{"formula": "HfRu₂Si₂", "sg": "I4/mmm", "case": "constrained to the HfNi₂Si₂ lattice", "xc": "r2SCAN", "density of states within about 0.2 eV of the Fermi energy [states/eV per atom]": 0.586, "polarization-averaged intraband plasma energy [eV]": 6.221, "bare in-plane plasma frequency ωp,ab [eV]": 5.696, "intraband plasma frequency ωp (E ∥ c) [eV]": 7.158, "orientation-averaged ρλ product [10⁻¹⁶ Ω m²]": 7.947, "ρλ perpendicular to the c-axis [10⁻¹⁶ Ω m²]": 8.771}